Computed values

crystal  space group  case  functional  remark  result
Ba5 C6 Y1  C2/m  -1.5% uniaxial strain along [010]  r2SCAN meta-GGA  -  N(E) within ~0.4 eV of EF 1.086 states/eV per atom
Co7 Ir5  P3m1  -  r2SCAN meta-GGA  not the ground state  N(E) within ~0.4 eV of EF 0.827 states/eV per atom; spin polarization P close to the Fermi level -30.10 %; maximum site-projected spin moment 2.137 μB
Cd2 S3 Sn1  Immm  -  DFT (PBEsol)  -  N(E) within ~0.4 eV of EF 0.129 states/eV per atom
Ag2 As1 Mn2 S6  C2/c  -  r2SCAN meta-GGA  -  N(E) within ~0.4 eV of EF 0.319 states/eV per atom; spin polarization P close to the Fermi level 93.01 %
Bi3 La4 Te1  P2/c  -1% biaxial strain in the (100) plane  DFT (PBEsol)  -  N(E) within ~0.4 eV of EF 0.362 states/eV per atom; E_strained − E_unstrained 1.576 meV atom⁻¹; avg. in-plane stress (+ = tension) -0.734 GPa
Ge2 Ta1  Pnma  -  optB88-vdW  -  N(E) within ~0.4 eV of EF 0.477 states/eV per atom
Al2 Cu2 S6 Zn1  P1  -  r2SCAN meta-GGA  -  N(E) within ~0.4 eV of EF 0.485 states/eV per atom
FeAg7  I4/mmm  -  DFT (PBEsol)  doubtful  N(E) within ~0.4 eV of EF 0.689 states/eV per atom
Au2 Co2 Hf1 Ti3  Cm  at 5 GPa  WC  -  N(E) within ~0.4 eV of EF 0.850 states/eV per atom
Ni1 Sb1 V1  P6_3/mmc  -  rMS-RPBEl  -  N(E) within ~0.4 eV of EF 0.805 states/eV per atom; spin polarization P close to the Fermi level 14.38 %; maximum site-projected spin moment 1.361 μB
As3 Ga1 In2  C2/m  +2% biaxial strain in the (001) plane  r2SCAN meta-GGA  -  N(E) within ~0.4 eV of EF 0.323 states/eV per atom; E_strained − E_unstrained 7.922 meV atom⁻¹; avg. in-plane stress (+ = tension) 2.684 GPa
LaAg2AlPb  I41/amd  -  r2SCAN meta-GGA  -  N(E) within ~0.4 eV of EF 0.373 states/eV per atom